DFT results

## wurtzite Al0.75Sc0.25N with As on 4.17% of the anion sites, stress-free, one quasi-random Al36Sc12N46As2 cell, uniform polarization reversal through the layered hexagonal structure
r2SCAN+rVV10 results
remark: this method missed its lab check; real films switch at far lower fields
intrinsic coercive field from the maximum slope of the switching path, forward: 23.4 MV/cm
homogeneous-switching coercive field from the path's steepest slope, backward: 20.7 MV/cm

## one Mg atom filling a single Si vacancy 3.8 Å beneath the Co/Si-terminated (110) facet of CoSi2
RPBE on rescaled rev-vdW-DF2 geometries results
remark: the same calculation in rev-vdW-DF2 missed its lab check on pure metals
ΔE_sub (Mg from Mg(s), Si to Si(s)): 1.17 eV

## 2H-WSe2, Nb_W–H_i complex, 2H polytype, at the measured lattice, charge 0, C2v symmetry, local vibrational mode: the highest of 4
HSE06 results
ν_harm: 1412 cm⁻¹

## tetragonal α-cristobalite SiO2(101) with a surface OCH3 coverage of 4.9 per nm², recoil ejection of O from the surface, kick along the outward normal to the O atom, which has 2 O-Si bonds to the surface and lies 3.31 Å below the highest atom, 1.63 nm² cell at 0 K
r2SCAN molecular dynamics results
remark: not checked against measurements
estimated final outward KE of ejected O following a recoil of 12.02 eV: 0.23 eV
estimated final outward KE of ejected O following a recoil of 13.62 eV: 2.40 eV